Simulation summary

Task: estimate the DFT-r2SCAN result for YVO4 (I41/amd).
Answer: energy above the convex hull 0.0 meV per atom, E_coh per atom 6.65 eV/atom and D_calc 4.24 g/cc
Measurements on it find a density of 4.22 g/cm³ (298 K).